Simulation summary

Compound	Space group	System	Theory	Remark	Result
normal In-O bond near the interface of a-HfO2 on a-InGaZn4O7	-	0.7 Å into the amorphous InGaZn4O7 from interface 2, total charge 0, reaction: among the atoms of In-O + H2O, a step that breaks Zn-O, O-Hf, Hf-O, Hf-O and O-H and forms In-O, Zn-O, Hf-O and O-H	hybrid DFT (HSE06)	one path at one site in one model; a more direct path may be much lower; not checked against measurements	energy of the transition state with respect to the neutral site plus free H2O 0.36 eV
IrCl(CO)3 adsorbed on the Ir(111) surface	-	-	optB88-vdW//rev-vdW-DF2	the same calculation in rev-vdW-DF2 missed its lab check on binding energies	ΔG_ads (harmonic approximation, 200 °C, 10 Pa) -1.81 eV; ΔG_ads (harmonic approximation, 300 °C, 10 Pa) -1.52 eV; ΔG_ads (harmonic approximation, 400 °C, 10 Pa) -1.23 eV
H-passivated Si(110) with a single H bonded to every outermost Si atom	-	reaction PH3 → PH2* + H* (opening one of the surface's Si-Si bonds), supercell area 1.25 nm², p_gas = 10 Pa	transition-state theory on optB88-vdW//r2SCAN+rVV10	r2SCAN+rVV10 missed its lab check on sticking probabilities; the product can fall back, so it assumes a further step that takes 1 s	log10 of the site-normalised net rate (s⁻¹) at 150 °C, parallel reactions not considered -18.4; log10 of the site-normalised net rate (s⁻¹) at 250 °C, parallel reactions not considered -14.5; log10 of the site-normalised net rate (s⁻¹) at 350 °C, parallel reactions not considered -12.8; log10 of the site-normalised net rate (s⁻¹) at 450 °C, parallel reactions not considered -12.5
dissociation of adsorbed TiI3 into TiI2* and I* on Si-terminated C54 TiSi2(111)	-	-	optB88-vdW//rev-vdW-DF2	the same calculation in rev-vdW-DF2 missed its lab check	activation energy (Ea) relative to the adsorbed reactant state 0.26 eV
reaction Sc(Me-amd)* → Sc* + Me-amd* on Al/Sc-terminated Al3Sc(111)	-	Me-amd: N,N'-dimethylacetamidinate	harmonic transition-state theory on optB88-vdW//rev-vdW-DF2	the same calculation in rev-vdW-DF2 missed its lab check on barriers	log10 of the forward rate coefficient in s⁻¹ at 200 °C -6.7; log10 of the forward rate coefficient in s⁻¹ at 300 °C -3.5; log10 of the forward rate coefficient in s⁻¹ at 400 °C -1.3; log10 kb (s⁻¹ per site, unit coverages) at 300 °C 6.9
monoclinic HfO2, space group P21/c, with La on 6.25% and Nb on 6.25% of cation sites	-	σ = 0, single SQS configuration, Hf28La2Nb2O64	DFT-PBEsol	not checked against measurements	total energy relative to the ferroelectric orthorhombic phase (Pca21) -39.6 meV per formula unit
a-Al2O3 with an OH site density of 7.2 sites/nm²	-	Mo(C6H6)2 adsorbed on a full inhibitor layer of bis(dimethylamino)dimethylsilane (bound by SiMe2(NMe2)2 + H* → SiC4H12N* + C2H7N; 1.8 per nm²), less one molecule per cell,, supercell area 1.11 nm², p_gas = 10 Pa	transition-state theory on r2SCAN+rVV10	not checked against measurements; a structure isn't fully relaxed; one patch of a glass that a learned potential made; the slab has a lower form; with estimated vibrations	log10(equilibrium coverage) of the molecularly adsorbed species at 250 °C, as a fraction of sites and with reactions neglected -3.3
amorphous In-Ga-Zn oxide (In:Ga:Zn = 1:3:2)	-	O atom (bonded to 1 Ga and 2 Zn; 3.04 Å from the defect) at an O vacancy holding one H (charge -1; as H on metal; the missing O was bonded to 3 Ga; nearest metals Ga at 1.4 Å, In at 2.1 Å, Zn at 2.4 Å, Ga at 3.3 Å and Ga at 3.4 Å)	DFT (r2SCAN)	not checked against measurements; a learned potential made the glass; metals trap two of the electrons, and in HSE06 such forms are almost never as stable as charge +1; without the cell's charged background, about 0.2 eV higher per unit of positive charge; with the core hole its sign may differ	O 1s BE shift (initial state only) vs. mean O BE of the defect-free film -0.45 eV; change in the atom's initial-state O 1s binding energy on introducing the defect 0.02 eV
amorphous InGaZnO4 of low density (4.75 g/cm³)	-	Zn atom (bonded to 4 O; 3.31 Å from the defect) at interstitial H (charge -1; as H on metal; nearest metals Ga at 1.6 Å, In at 2.3 Å, Zn at 2.7 Å, Ga at 3.0 Å and Ga at 3.0 Å)	LAK on r2SCAN geometries	such values missed their lab check; a learned potential made the glass; usually not the lowest form at this charge; includes a lasting rearrangement of the glass; the sign means little, as η is near 1	⁶⁷Zn C_Q -13.2 MHz
intermediate complex in the ligand exchange Ga(C2H5)3 + Al(CH3)3 → Ga(C2H5)2(CH3) + Al(C2H5)(CH3)2 in the gas phase	-	singlet, both breaking and forming bonds present	ωB97M-V//ωB97X-D3(BJ)	not checked against measurements	ΔH(298 K) relative to separated reactants -61.5 kJ/mol
Zr2P	Cmmm, #65	-	rev-vdW-DF2	not checked against measurements	enthalpy of formation (from solid Zr and black phosphorus) -1.13 eV per atom
bare TiN(100)	-	full inhibitor layer of butylsilane (bound by SiH3(nBu) → SiC4H11* + ½ H2), 1.78 nm² cell, 5.6 molecules per nm²	rev-vdW-DF2//r2SCAN+rVV10	r2SCAN+rVV10 missed its lab check on layers' densities and losses; its electronic state is in doubt; the full layer is unfavourable at 200 °C and 100 Pa	layer-averaged reaction energy per molecule -0.41 eV; reaction energy for refilling the vacancy left by the most weakly bound molecule -0.28 eV
chlorine incorporated in place of oxygen in an amorphous oxide of In, Ga and Zn in the atomic ratio 3:2:1	-	O site with d(O–Zn) = 2.01 Å and d(O–In) = 2.04, 2.10 Å in the defect-free cell	DD-PBE0	a learned potential made the glass; not checked against measurements; one site in one model	ΔE for filling V_O with ½Cl2 (q = 0 → +1, EF = E_CBM, negative if favorable) -1.31 eV; ΔE for filling V_O with ½Cl2 (q = +2 → +1, EF = E_CBM, negative if favorable) -1.93 eV
non-crystalline In2O3	-	O atom (bonded to 4 In at 2.11 to 2.59 Å) (the higher in coupling of 2 such), pristine structure from quench run 4	LAK on r2SCAN geometries	such values missed their lab check; a learned potential made the glass	oxygen-17 quadrupolar coupling C_Q 3.48 MHz
glassy CaMgSi2O6	-	reaction Si-O + H2O → Si-OH + H-O of one molecule with one Si-O bond, single site chosen for a low-energy product: bond length 1.91 Å, Si under attack bound to 5 O, departing O bound to 2 Si and 1 Mg with angles of 93° and 138° to that bond	PBE0-D3(BJ) on r2SCAN+rVV10 geometries	a learned potential made the glass; the highest of 2 saddles	theoretical zone-centre energy gap of the cell at the reaction's saddle point 6.57 eV
nitrogen incorporated in place of oxygen in an amorphous Ga-Zn-O network (Ga-to-Zn ratio of 5 to 1)	-	O site originally coordinated by three Ga atoms at 1.85, 1.85 and 1.89 Å	DD-PBE0	a learned potential made the glass; not checked against measurements, and a related check on crystals missed; one site in one model	ΔE for filling V_O with ½N2 (q = 0 → -1, EF = E_CBM, negative if favorable) -1.42 eV; ΔE for filling V_O with ½N2 (q = +2 → -1, EF = E_CBM, negative if favorable) -2.76 eV
amorphous Ga-Zn oxide (Ga:Zn = 1:5)	-	O atom (bonded to 1 Ga and 3 Zn at 1.92 to 2.15 Å), defect-free, quenched sample 1	r2SCAN with semicore states	such values missed their lab check; a learned potential made the glass	oxygen-17 quadrupolar coupling C_Q -2.33 MHz
gaseous MoF3Cl3	-	name: trichlorotrifluoromolybdenum	ωB97M-V//ωB97X-D3(BJ)	not checked against measurements	vertical ionization energy 11.74 eV; IE_ad 10.64 eV; EA_v 4.69 eV; electron affinity (adiabatic) 5.03 eV; VDE (anion) 5.25 eV
amorphous SiO2 with a surface OH concentration of 4.1 × 10¹⁴ cm⁻²	-	etch step (*O)3Si(OH) + HI(g) → (*O)3SiI + H2O(g) (HI replacing OH), initial first coordination shell of one Si: four O neighbors at 1.59, 1.61, 1.64, 1.65 Å, in-plane cell area 1.45 nm²	RPBE//r2SCAN+rVV10	r2SCAN+rVV10 missed its lab check on barriers; a lower path may exist; one patch of a glass that a learned potential made; one site of one small amorphous model; the surface is metastable, as it has a lower form	Ea from the adsorbed state 1.60 eV; TS energy relative to separated reactants 1.55 eV; transition-state energy relative to the adsorbed products 1.03 eV
Sr-doped tetragonal (P42/nmc) Hf0.5Zr0.5O2 with Sr on 6.25% of cation sites and compensating vacancies on 3.12% of O sites	-	in-plane lattice fixed to the polar phase's (111) plane at +2% biaxial strain, most stable orientation of this phase, one Hf15Zr15Sr2O62 special quasirandom structure	DFT (LDA)	not checked against measurements; the tetragonal cell is distorted, and is tetragonal only on average	average high-frequency dielectric constant ε∞ 5.21
P at the symmetric (10-13)[1-210] tilt GB in Ru (hcp)	-	on Ru sites, solute coverage 4.5 atoms/nm²	PBEsol + Landauer transport	the same calculation in r2SCAN missed its lab check on pure metals' clean boundaries; may not be converged	RA_doped − RA_clean 0.323 fΩ m²; resistance–area product (RA) 0.643 fΩ m²; average reflection probability R 52.9 %; Landauer G/A 0.8226 ×10¹⁵ S/m²
an isolated pair of neutral Kr and Ir atoms	-	lowest electronic state found, relative to the separate atoms	scalar-relativistic MP2	not checked against measurements; lacks spin-orbit coupling, which matters here	two-body interaction energy at 1.8 Å separation 5.540 eV; two-body interaction energy at 2 Å separation 1.913 eV; two-body interaction energy at 2.2 Å separation 0.592 eV; two-body interaction energy at 2.4 Å separation 0.392 eV; two-body interaction energy at 2.6 Å separation 0.203 eV
m-hafnium oxide	-	vacancy–lanthanum defect pair (V_O–La_Hf), charge 0, spin 1/2, on the O site with 3 Hf at a mean 2.08 Å, about C1 symmetry, nucleus: Hf with 7 O at 2.03 to 2.26 Å, 3.52 Å from the atom with the most spin	PBEsol on HSE06 geometries	hardly checked against measurements for such a metal; the orbital term is left out, and may be large; the isotropic part lacks core polarization	¹⁷⁷Hf Fermi contact hyperfine interaction 16.7 MHz; ¹⁷⁷Hf anisotropic hyperfine parameter b (A∥ = a + 2b) 0.70 MHz
clean W(110)	-	Mo(CO)6 adsorbed on a full inhibitor layer of octylphosphonic acid (bound by OctPO3H2 → PC8H18O3* + ½ H2; 5.4 per nm²), less one molecule per cell,, supercell area 1.48 nm², p_gas = 10 Pa	transition-state theory on optB88-vdW//r2SCAN+rVV10	not checked against measurements; the reference layer relaxed to a lower form; with estimated vibrations	log10(equilibrium coverage) of the molecularly adsorbed species at 250 °C, as a fraction of sites and with reactions neglected -6.5
splitting of chemisorbed CH3CH(CH3)N into adsorbed CH3C(CH3)N and a hydrogen adatom on Si-terminated NiSi2(111)	-	-	rev-vdW-DF2	not checked against measurements	energy of reaction with all species adsorbed separately -0.27 eV
Rh3Sc	Pm-3m, #221	(111) single crystal, in-plane transport perpendicular to [10-1], fully diffuse surface scattering (p = 0)	r2SCAN + a Boltzmann size-effect model	not checked against measurements; its bulk resistivity comes from a calculation that missed its lab check	295 K resistivity of a 5 nm-thick film 21.5 uOhm cm; 295 K resistivity of a 10 nm-thick film 17.9 uOhm cm; 295 K resistivity of a 20 nm-thick film 15.9 uOhm cm
gaseous AsCl2(OEt)	-	name: dichloro(ethoxy)arsine	r2SCAN-D4//ωB97X-D3(BJ)	not checked against measurements	vertical ionization energy 10.18 eV; electron affinity (adiabatic) 1.43 eV; VDE (anion) 3.22 eV
O–P bond breaking in PO* to yield O* and P* on Si-terminated PtSi(011) (crystal axes b < a < c)	-	-	harmonic transition-state theory on r2SCAN+rVV10//rev-vdW-DF2	the same calculation in rev-vdW-DF2 missed its lab check on barriers	log10 of the forward rate coefficient in s⁻¹ at 200 °C 1.0; log10 of the forward rate coefficient in s⁻¹ at 300 °C 3.2; log10 of the forward rate coefficient in s⁻¹ at 400 °C 4.7
single Ta atom on a freestanding h-BN sheet, one layer thick, with one N atom removed	-	as adsorbed, incident from above, supercell with 71 atoms in the sheet	r2SCAN+rVV10	-	energy of the highest occupied state referenced to the atom-side vacuum level -4.31 eV; lowest unoccupied eigenvalue aligned to the electrostatic vacuum potential on the atom's side -2.87 eV
4H-silicon carbide	P63mc, #186	silicon–carbon divacancy (V_Si–V_C), at the h site of Si and the k site of C, spin moment 1 μB in charge state +1 and 2 μB in charge state 0	DFT (r2SCAN)	the spin is unsure; may be a broken-symmetry spin state; such barriers missed their lab check, and real ones can be far lower	hole capture barrier Eb (classical, CCD, initial charge state q = 0) 0.16 eV; Eb (Marcus), hole capture, q = 0 0.15 eV
AlCl3 adsorbed on hydroxylated wurtzite ZnO(0001), with 5.6 bridging OH per nm²	-	coverage 0.92 per nm², intact	HSE06-D3//r2SCAN+rVV10	not checked against measurements; partly dissociated, with a bond stretched by over 18%; the slab has an unscreened polarization field; at best metastable, as a reacted form is lower in r2SCAN+rVV10; a bond of the surface opens	adsorption energy with respect to 1/2 Al2Cl6(g) -3.45 eV
freestanding (100)-oriented tetragonal ZrO2 (P42/nmc) thin film with a thickness of 8 cation layers	-	planes indexed using lattice constants 3.6, 3.6, 5.2 Å, after adsorption of 5 H2O on each face of the 37 Å² cell	r2SCAN+rVV10	not checked against measurements	percent change in the distance between cation planes 1 and 2 with respect to the bulk (counting inward from each surface and averaging the two) -5.7 %; percent change in the distance between cation planes 2 and 3 with respect to the bulk (counting inward from each surface and averaging the two) 2.8 %; percent change in the distance between cation planes 3 and 4 with respect to the bulk (counting inward from each surface and averaging the two) -2.0 %; percent change in the distance between cation planes 4 and 5 with respect to the bulk (counting inward from each surface and averaging the two) 2.0 %